tetragonal CaGa₂Se₄ (space group I422, #97) / DFT (r2SCAN) / calculated E_gap: 2.09 eV
ScAuTe2 (space group R-3m) / r²SCANh / calculated E_gap: 1.08 eV
tetragonal Cd₂SnSiN₄ (space group I4̄, #82), using the Zn₂SnSiN₄ cell parameters / HISS / calculated E_gap: 3.05 eV
MgCd2WO6 (space group R3), +3% shear strain between [0001] and [11-20] / DFT (PBEsol) / calculated E_gap: 2.47 eV
WMnFeAl (space group F-43m), +2% biaxial strain in the (001) plane / optB88-vdW / calculated E_gap: 0.00 eV
rhombohedral Na₂ScO₆Cl (space group R3̄, #148) / sX-LDA / calculated E_gap: 3.96 eV
rhombohedral MgTe (space group R3m, #160) / DFT (PBEsol) / calculated E_gap: 2.37 eV [expt.: MgTe (phase not stated): band gap 3.49 eV]
GeSe (space group Cmcm) / HISS+SOC (remark: doubtful) / calculated E_gap: 0.24 eV [expt.: GeSe (orthorhombic, Pnma): band gap 1.16 eV]
orthorhombic Li₃RhO₄ (space group Cmmm, #65), (010) in-plane biaxial strain of -1% / revPBE0 / calculated E_gap: 2.93 eV
Hf2Zr3Zn (space group P4/mmm) / HSE12s+SOC / calculated E_gap: 0.00 eV
tetragonal NaLiSc₂Te₄ (space group I4̄, #82) / M06-HF / calculated E_gap: 7.52 eV
BeZnGe2Sb3P (space group P1), on the lattice of BeZnSi2Sb3P / SG4 (remark: doubtful: the gap is so narrow that the bands may be crossed or inverted) / calculated E_gap: 0.11 eV
tetragonal KCs₂BP₂ (space group I4/mmm, #139) / hybrid DFT (HSE06) / calculated E_gap: 1.63 eV
Mg2PbSnS4 (space group Pmm2) / hybrid DFT (HSE06) / calculated E_gap: 1.19 eV
orthorhombic InGa₃P₂Bi₂ (space group Amm2, #38) / hybrid DFT (HSE06) / calculated E_gap: 0.00 eV
trigonal ordered MgSe₀.₅S₀.₅ (space group P3m1, #156), m/n superlattice, m = 1, n = 1 / PBEsol+D3(BJ) / calculated E_gap: 2.73 eV
2H-Si₀.₅Ge₀.₅, 3 GPa / hybrid DFT (HSE06) / calculated E_gap: 0.95 eV [expt.: Si0.5Ge0.5 (alloy, amorphous): optical gap 1.45 eV (film, hydrogenated a-Si,Ge:H, about 50 at.% Ge, glow discharge, Tauc plot)]
alpha-MgH2 (space group P42/mnm), at 1.5 GPa / rSCAN / calculated E_gap: 4.35 eV
SrSnSe2 (space group R-3m) / r²SCAN0 / calculated E_gap: 2.38 eV
cubic ordered Sc₀.₇₅Al₀.₂₅N (space group Pm3̄m, #221) / HSE12s / calculated E_gap: 1.61 eV
monoclinic Mg₂Cd₄TeSSe₄ (space group C2/m, #12), (001) in-plane biaxial strain of -0.75% / hybrid DFT (HSE06) / calculated E_gap: 0.36 eV
tetragonal Ga₄As₂BiP (space group I4̄, #82), (110) in-plane biaxial strain of +1.6% / hybrid DFT (HSE06) / calculated E_gap: 0.41 eV
orthorhombic Ag₂GeS₂Te (space group Cmc2₁, #36) / DFT (r2SCAN) / calculated E_gap: 0.81 eV
cubic Ca₆ZrO₈ (space group Fm3̄m, #225) / DFT (PBEsol) / calculated E_gap: 4.00 eV